At the PBE0-D3(BJ) level, the gas-phase reaction [BeBr2]2 → 2 BeBr2 (remark: not checked against measurements) shows a ΔH_298K of dissociation of 110.1 kJ mol⁻¹ and an entropy of reaction at 298 K and 1 bar of 145 J/(mol K). At the RPBE level, a 4-atom W cluster on Pt(111) (lowest form found, unreacted with the surface) (remark: the same calculation in r2SCAN+rVV10 missed its lab check) shows a cluster binding energy per atom vs. separated adatoms on the surface (positive = bound) of 0.31 eV, a ΔE for detaching one adatom to infinite separation on the surface of 0.54 eV, an energy per atom relative to the bulk metal of 1.45 eV, an average energy per atom needed to remove all atoms of the cluster from the surface to vacuum as free atoms of 6.20 eV and a reaction energy for dissociation into adsorbed fragments of 2 and 2 atoms of 1.89 eV. At the r2SCAN+rVV10 + harmonic transition-state theory on rescaled rev-vdW-DF2 geometries and vibrations level, subsurface H migration toward the (100) surface of Rh (without tunnelling corrections, from the most favourable site 2.15–4.3 Å deep to the most favourable one in the first 2.15 Å below the surface, 1.7 H atoms/nm²) shows a log₁₀ k (T = 200 °C, k in s⁻¹) of 7.0, a log₁₀ k (T = 300 °C, k in s⁻¹) of 8.0 and a log₁₀ k (T = 400 °C, k in s⁻¹) of 8.7. According to PBE0-D3(BJ)//ωB97X-D3(BJ), the gas-phase dissociative ionization e⁻ + MoO2(OH)2 → MoO2(OH)⁺ + OH + 2 e⁻ (remark: not checked against measurements) has a thermodynamic threshold (T = 0 K) of 13.52 eV. At the DFT (PBEsol) level, the (116)[1-10] STGB in C11b MoSi2 (remark: not checked against measurements) shows a grain-boundary energy, γGB of 1.183 J/m². According to DFT (r2SCAN), a Zn atom (neighbours O at 1.87, 1.94 and 1.95 Å; nearest metal Ga at 2.74 Å; 2.77 Å from the defect) at interstitial H (charge 0; as a hydroxyl; nearest metals Ga at 2.4 Å, Zn at 2.5 Å, Ga at 2.6 Å, Zn at 2.7 Å and Zn at 2.8 Å) in amorphous Ga-Zn-O with Ga:Zn = 1:2 (remark: a learned potential made the glass; this form is never the stable one in HSE06) has a s-like net spin within the atom's PAW radius of 0.016 electrons, a p-electron spin moment of the atom within its PAW sphere of 0.026 electrons and an on-site d spin population (PAW sphere) of 0.020 electrons. According to HSE06 + transition-state theory with r2SCAN prefactors, interstitial H in amorphous In-Ga-O with an In/Ga atomic ratio of 2/1 (structure 2, 180 atoms per cell) (remark: a learned potential made the glass; the activation energy is too high, to judge by measurements) has a log₁₀(D / cm² s⁻¹) in charge state +1 at 100 °C of -16.8, a log₁₀(D / cm² s⁻¹) in charge state +1 at 200 °C of -13.6, a log₁₀(D / cm² s⁻¹) in charge state +1 at 300 °C of -11.5 and a log₁₀(D / cm² s⁻¹) in charge state +1 at 400 °C of -10.1. At the LAK on r2SCAN geometries level, an O atom (bonded to 1 In, 1 Ga and 1 Zn; 3.19 Å from the defect) at interstitial H (charge -1; as a hydroxyl; nearest metals Ga at 2.4 Å, In at 2.5 Å, Zn at 2.7 Å, In at 2.9 Å and In at 3.0 Å) in amorphous InGaZnO4 with a low mass density of 4.75 g cm⁻³ (remark: such values missed their lab check; a learned potential made the glass; metals trap two of the electrons, and in HSE06 such forms are almost never as stable as charge +1) shows a ¹⁷O quadrupolar coupling constant C_Q of 4.29 MHz.